DFT results

Within MACE-MPA-0 (machine-learned potential), Ta3FeCo7Sn (R3m) is found to have a V/N of 13.0 Å^3/atom. MgAgHg2Te4 (No. 40) was studied in r2SCAN, where its V/N equals 33.9 Å^3/atom. MgTaRuPt (No. 216) was studied in vdW-DF3-opt2, where its V/N equals 15.6 Å^3/atom. ZrTaPd8 (No. 65) was studied in r2SCAN, where its V/N equals 15.8 Å^3/atom.